{"formula": "NbIr", "sg": "Pmma", "case": "V substituting for Nb (site 2 of 2), 1 in 12", "xc": "GGA-PBEsol", "density of states within about 0.4 eV of the Fermi level [states/eV per atom]": 0.866}
{"formula": "La₆O₁₂Zr", "sg": "R-3, No. 148", "case": "neutral zirconium antisite on the lanthanum site (ZrLa), 38-atom cell", "xc": "GGA-PBEsol", "density of states within about 0.4 eV of the Fermi level [states/eV per atom]": 0.937}
{"formula": "full-Heusler Pd₂ScSn", "case": "titanium-for-scandium substitution (TiSc), 1 in 8", "xc": "LDA", "density of states within about 0.4 eV of the Fermi level [states/eV per atom]": 0.491}
{"formula": "Cu₅Sn", "sg": "F-43m, No. 216", "case": "neutral missing copper atom (VCu) (6-fold site), 24-atom cell", "xc": "LDA", "density of states within about 0.4 eV of the Fermi level [states/eV per atom]": 0.395}
{"formula": "Mg₂Th", "sg": "Fd-3m, No. 227", "xc": "HSE", "density of states within about 0.4 eV of the Fermi level [states/eV per atom]": 0.829}
{"formula": "RhCo7", "sg": "P-6m2", "case": "Ni substituting for Co (site 2 of 3), 1 in 21", "xc": "HSE", "density of states within about 0.4 eV of the Fermi level [states/eV per atom]": 0.278, "spin polarisation near the Fermi level [%]": -31.15, "net spin moment of the cell [μB]": 42.55, "largest spin moment on one atom [μB]": 2.134}
{"formula": "ordered SrPd₂Ga₁.₅Al₀.₅", "sg": "P-4m2, No. 115", "case": "neutral missing strontium atom (VSr), 40-atom cell", "xc": "rVV10", "density of states within about 0.4 eV of the Fermi level [states/eV per atom]": 0.513}
{"formula": "AlMoW₂", "sg": "P4₂/mmc, No. 131", "case": "cadmium-for-aluminum substitution (CdAl), 1 in 8", "xc": "EV93", "density of states within about 0.4 eV of the Fermi level [states/eV per atom]": 0.393}
{"formula": "chromium metal", "sg": "Pm-3n, No. 223", "case": "substitutional sodium (NaCr) (12-fold site), 1 in 32", "xc": "HISS", "remark": "doubtful: the cell isn't fully relaxed", "density of states within about 0.4 eV of the Fermi level [states/eV per atom]": 0.460}
{"formula": "CaCu₃Mg₃", "sg": "P6₃/m, No. 176", "xc": "GGA-PBEsol", "density of states within about 0.4 eV of the Fermi level [states/eV per atom]": 0.374}
{"formula": "BGe₂Mn₆", "sg": "P31m, No. 157", "case": "neutral manganese antisite on the germanium site (MnGe), 27-atom cell", "xc": "AM05", "density of states within about 0.4 eV of the Fermi level [states/eV per atom]": 1.062, "spin polarisation near the Fermi level [%]": 4.63, "net spin moment of the cell [μB]": 49.62, "largest spin moment on one atom [μB]": 2.948}
{"formula": "AgInNi₄", "sg": "F-43m, No. 216", "case": "neutral missing indium atom (VIn), 24-atom cell", "xc": "HSE", "remark": "not the ground state; doubtful", "density of states within about 0.4 eV of the Fermi level [states/eV per atom]": 0.650}
{"formula": "PdNF", "sg": "P-1", "case": "Cl substituting for F, 1 in 12", "xc": "GGA-PBEsol", "density of states within about 0.4 eV of the Fermi level [states/eV per atom]": 0.301}
{"formula": "niobium subcarbide", "sg": "Pbcn, No. 60", "xc": "r2SCAN+SOC", "density of states within about 0.4 eV of the Fermi level [states/eV per atom]": 0.475}
{"formula": "Ti3CuAl2", "sg": "P2/m", "xc": "r²SCAN", "density of states within about 0.4 eV of the Fermi level [states/eV per atom]": 0.907}
{"formula": "Al₂Co₂Ti", "sg": "R3m, No. 160", "case": "gallium-for-cobalt substitution (GaCo) (next to 6 Al and 6 Co), 1 in 14", "xc": "r²SCAN", "density of states within about 0.4 eV of the Fermi level [states/eV per atom]": 0.807, "spin polarisation near the Fermi level [%]": -22.97, "net spin moment of the cell [μB]": 12.56, "largest spin moment on one atom [μB]": 1.066}
{"formula": "Rh2PtIn", "sg": "P4/mmm", "xc": "HSE", "density of states within about 0.4 eV of the Fermi level [states/eV per atom]": 0.547}
{"formula": "AsLa₂Te", "sg": "Pmmn, No. 59", "xc": "HSE03", "density of states within about 0.4 eV of the Fermi level [states/eV per atom]": 0.338, "shear modulus (Hill average) [GPa]": 35.05, "Young's modulus (Hill average) [GPa]": 88.63, "Poisson's ratio (Hill average)": 0.264, "longitudinal speed of sound in a polycrystal [km/s]": 4.168, "transverse speed of sound in a polycrystal [km/s]": 2.359}
{"formula": "Al₂RuSc₃", "sg": "P4/mmm, No. 123", "case": "neutral scandium antisite on the aluminum site (ScAl), 24-atom cell", "xc": "WC", "density of states within about 0.4 eV of the Fermi level [states/eV per atom]": 0.614}
{"formula": "Ag₂Cu₃Pd₂", "sg": "Cm, No. 8", "xc": "SOGGA", "density of states within about 0.4 eV of the Fermi level [states/eV per atom]": 0.304, "energy of mixing from Pd2Ag5 and Pd2Cu5 in the C2/m structure [meV/atom]": 53.15}
{"formula": "UPtAl", "sg": "P-62m", "case": "Sn substituting for Al, 1 in 9", "xc": "rVV10", "density of states within about 0.4 eV of the Fermi level [states/eV per atom]": 1.578, "spin polarisation near the Fermi level [%]": 64.00, "net spin moment of the cell [μB]": 18.98, "largest spin moment on one atom [μB]": 1.882}
{"formula": "Pd₄Zr₃", "sg": "R-3, No. 148", "case": "platinum-for-palladium substitution (PtPd) (site 2 of 3), 1 in 16", "xc": "GGA-PBEsol", "density of states within about 0.4 eV of the Fermi level [states/eV per atom]": 0.784}
{"formula": "AlB2-type yttrium disilicide", "case": "zinc-for-silicon substitution (ZnSi), 1 in 16", "xc": "GGA-PBEsol", "density of states within about 0.4 eV of the Fermi level [states/eV per atom]": 0.483}
{"formula": "AlAu₃Ca₂Ga₄", "sg": "P-4m2, No. 115", "case": "neutral missing gallium atom (VGa) (site 1 of 3), 30-atom cell", "xc": "HSE", "density of states within about 0.4 eV of the Fermi level [states/eV per atom]": 0.356}
{"formula": "calcium nickel nitride", "sg": "P4₂/mmc, No. 131", "xc": "TM", "density of states within about 0.4 eV of the Fermi level [states/eV per atom]": 0.483}
{"formula": "BiGe₂Y₂", "sg": "P4/mbm, No. 127", "case": "cadmium-for-bismuth substitution (CdBi), 1 in 6", "xc": "GGA-PBEsol", "density of states within about 0.4 eV of the Fermi level [states/eV per atom]": 0.489}
{"formula": "AgHfHgTi", "sg": "Cmm2, No. 35", "xc": "HISS+SOC", "density of states within about 0.4 eV of the Fermi level [states/eV per atom]": 0.294}
{"formula": "In₂NTi₂", "sg": "R-3m, No. 166", "case": "neutral nitrogen self-interstitial (Nᵢ), 35-atom cell", "xc": "r²SCAN", "density of states within about 0.4 eV of the Fermi level [states/eV per atom]": 0.457}
{"formula": "C49 hafnium disilicide", "case": "lead-for-silicon substitution (PbSi) (next to 4 Hf and 4 Si), 5% Pb", "xc": "GGA-PBEsol", "density of states within about 0.4 eV of the Fermi level [states/eV per atom]": 0.277}
{"formula": "As₂Mo₂P", "sg": "Imm2, No. 44", "xc": "GGA-PBEsol", "density of states within about 0.4 eV of the Fermi level [states/eV per atom]": 0.269, "energy of mixing from Mo2P3 and Mo2As3 in the P-6m2 structure [meV/atom]": 33.65}
{"formula": "NbCoAl", "sg": "Pnma", "xc": "N12", "density of states within about 0.4 eV of the Fermi level [states/eV per atom]": 0.786}
{"formula": "As₂Si₂TaV", "sg": "P4mm, No. 99", "xc": "GGA-PBEsol", "density of states within about 0.4 eV of the Fermi level [states/eV per atom]": 0.282}